First-principles data

Calculations on Mg2SiGeO6 (No. 8) with TPSS (remark: doubtful: it includes the strain energy of another functional's geometry) yield a ΔH_mix relative to MgGeO3 (C2/m) and MgSiO3 (C2/m) of 15.76 meV/atom.